DFT results

crystal; system; functional; remark; result
heavily doped InSb (F-43m) with 6.25% substitution of Sb by O ([O] = 9.0×10²⁰ cm⁻³); periodic dopant array, charge state q = 0, cell fixed to the undoped r2SCAN+rVV10 lattice, no SOC; LAK on r²SCAN geometries; "not checked against measurements; its carriers are neither clearly free nor bound; the conduction band edge is ill-defined"; "shift on doping of the lowest level into which the conduction band edge splits -1.143 eV; spectral weight of the lowest level into which the conduction band edge splits 52 %; shift on doping of the second-lowest level into which the conduction band edge splits 1.044 eV; spectral weight of the second-lowest level into which the conduction band edge splits 41 %"
HfS2(P-3m1):Br_S 1.04%, 3.1×10²⁰ cm⁻³; bulk layered material, ordered neutral dopants, lattice constants fixed at pristine r2SCAN+rVV10 values, SOC neglected; TASK on r²SCAN+rVV10 geometries; not checked against measurements; "shift on doping of the lowest level into which the conduction band edge splits -0.068 eV; spectral weight of the lowest level into which the conduction band edge splits 23 %; shift on doping of the second-lowest level into which the conduction band edge splits -0.021 eV; spectral weight of the second-lowest level into which the conduction band edge splits 58 %; shift on doping of the third-lowest level into which the conduction band edge splits 0.093 eV; spectral weight of the third-lowest level into which the conduction band edge splits 18 %"
heavily doped SiGe (F-43m) with 1.56% substitution of Ge by O ([O] = 3.7×10²⁰ cm⁻³); ordered alloy, periodic array of neutral dopants, at the undoped r2SCAN lattice, site symmetry mm2, no spin-orbit coupling; LAK on r²SCAN geometries; not checked against measurements; "shift on doping of the lowest level into which the conduction band edge splits -0.045 eV; spectral weight of the lowest level into which the conduction band edge splits 78 %; shift on doping of the second-lowest level into which the conduction band edge splits 0.079 eV; spectral weight of the second-lowest level into which the conduction band edge splits 13 %; shift on doping of the third-lowest level into which the conduction band edge splits 0.371 eV; spectral weight of the third-lowest level into which the conduction band edge splits 7 %"
Se-site-doped 2H-MoSe2 (P63/mmc) with an atomic ratio I/(Se + I) of 1% (3.2×10²⁰ cm⁻³); bulk layered material, ordered neutral dopants, lattice constants fixed at pristine r2SCAN+rVV10 values, SOC neglected; r²SCAN on r²SCAN+rVV10 geometries; not checked against measurements; "shift on doping of the lowest level into which the conduction band edge splits (majority spin) -0.085 eV; spectral weight of the lowest level into which the conduction band edge splits (majority spin) 58 %; shift on doping of the second-lowest level into which the conduction band edge splits (majority spin) -0.007 eV; spectral weight of the second-lowest level into which the conduction band edge splits (majority spin) 21 %; shift on doping of the third-lowest level into which the conduction band edge splits (majority spin) 0.052 eV; spectral weight of the third-lowest level into which the conduction band edge splits (majority spin) 15 %"
β-Ga2O3 (C2/m) with Pb on 4.17% of the Ga sites (1.6×10²¹ cm⁻³); periodic array of neutral dopants, site beside 6 O, at the undoped r2SCAN lattice, site symmetry m, no spin-orbit coupling; r²SCAN; "not checked against measurements; another form is close in energy, and other methods may prefer it; its carriers are neither clearly free nor bound; the conduction band edge is ill-defined"; "shift on doping of the lowest level into which the conduction band edge splits (majority spin) -1.057 eV; spectral weight of the lowest level into which the conduction band edge splits (majority spin) 49 %; shift on doping of the second-lowest level into which the conduction band edge splits (majority spin) 0.647 eV; spectral weight of the second-lowest level into which the conduction band edge splits (majority spin) 49 %"
ZnSe:Ga (F-43m, [Ga] = 1.4×10²¹ cm⁻³, 6.25% of the Zn sublattice); periodic dopants in the neutral charge state, lattice vectors of the r2SCAN-relaxed undoped host, spin-orbit effects omitted; r²SCAN; "not checked against measurements; its carriers are neither clearly free nor bound; the conduction band edge is ill-defined"; "shift on doping of the lowest level into which the conduction band edge splits (majority spin) -0.370 eV; spectral weight of the lowest level into which the conduction band edge splits (majority spin) 80 %; shift on doping of the second-lowest level into which the conduction band edge splits (majority spin) 0.812 eV; spectral weight of the second-lowest level into which the conduction band edge splits (majority spin) 19 %"
heavily doped AlSb (F-43m) with 3.12% substitution of Al by Si ([Si] = 5.4×10²⁰ cm⁻³); periodic dopant array, charge state q = 0, cell fixed to the undoped r2SCAN+rVV10 lattice, no SOC; LAK on r²SCAN geometries; "not checked against measurements; its carriers are neither clearly free nor bound; the conduction band edge is ill-defined"; "shift on doping of the lowest level into which the conduction band edge splits (minority spin) -0.173 eV; spectral weight of the lowest level into which the conduction band edge splits (minority spin) 32 %; shift on doping of the second-lowest level into which the conduction band edge splits (minority spin) 0.021 eV; spectral weight of the second-lowest level into which the conduction band edge splits (minority spin) 60 %"